Computed values

Q: What does r2SCAN+rVV10 give for Ag2CdGeTe3Se (space group Cm)?
A: The E_f is -0.20 eV atom⁻¹.

Task: estimate the the study of doping limits (r2SCAN, against HSE06's band edges) result for AgHg2GaS4 (space group #121).
Answer: n-type doping limit below the CBM -0.188 eV and p-type Fermi level limit above Ev 0.54 eV

Task: estimate the r²SCAN result for the (210) surface of Heusler Co2MnGa (space group Fm-3m).
Answer: γ_surf 2.12 J/m2

Task: estimate the DD-r2SCANH with spin-orbit coupling result for Ca3AsP2 (space group P-62m).
Answer: bandgap difference (lowest direct − fundamental, DD-r2SCANH) 0.92 eV

Q: What does r²SCAN give for interstitial O in Ti3Nb2Mo (space group P21/m)?
A: The binding energy of a single interstitial O atom is 4.94 eV, the relaxation volume Ω_rel of an interstitial oxygen atom is 6.5 Å3 and the total magnetic moment of the cell with one extra O atom relative to the pristine cell is 0.00 μ_B.

Task: estimate the RPBE result for the (100) facet of maslovite (BiPtTe).
Answer: RPBE-calculated adsorption energy E_ads for OH 0.75 eV, RPBE-calculated adsorption energy E_ads for OOH 4.06 eV and E_ads(OH) − E_ads(OOH) (RPBE) -3.311 eV

Task: estimate the r²SCAN result for CeIr3B2(20-21) surface (space group #191).
Answer: work function φ 3.92 eV

Q: What does revTPSS give for a H interstitial defect in DyCu4Al8 (space group #139) (remark: 4f moments left out)?
A: The total magnetic moment of the cell with one extra H atom relative to the pristine cell is 0.00 μ_B.

Task: estimate the r2SCANh result for Li2MnN2 (space group #164) (remark: the magnetic order is undecided).
Answer: magnetic moment per atom 0.00 μB/atom

Task: estimate the RPA, on RPBE's structures result for Sr2NiSi(0001) surface (space group #160).
Answer: hydrogen adsorption energy in the random phase approximation -0.61 eV, CO adsorption energy E_ads calculated within the random-phase approximation (RPA) -0.40 eV and RPA relative adsorption energy Ead(H) − Ead(CO) -0.21 eV

Q: What does r2SCAN, harmonic give for SrZn2N2 (space group #164)?
A: The lowest optical phonon frequency ω_opt(Γ) in r2SCAN (< 0 if imaginary) is 129 cm^-1, the highest Γ-point phonon frequency without LO-TO splitting (r2SCAN) is 472 cm^-1, the r2SCAN frequency of the softest cell-doubling mode (imaginary shown as negative) is 87 cm^-1, the largest imaginary phonon frequency (r2SCAN, given as negative, 0 if none) is 0 cm^-1, the max. phonon freq. (r2SCAN) is 523 cm^-1 and the average phonon frequency (r2SCAN) is 263 cm^-1.

Q: What does the Bethe-Salpeter equation (on r2SCAN's bands) give for BaTe2O6 (space group Cmcm)?
A: The lowest singlet exciton binding energy from the Bethe–Salpeter equation is 0.583 eV, the energy of the first bright exciton relative to the lowest singlet exciton is 0.000 meV, the splitting between the lowest singlet and the first non-dark singlet is 0.000 meV, the total oscillator strength density of the lowest-lying bright exciton is 0.69 per nm³, the polarization-maximized oscillator strength of the lowest bright excitonic transition is 2.1 per nm³ and the singlet–triplet exchange splitting of the lowest exciton is 103.1 meV.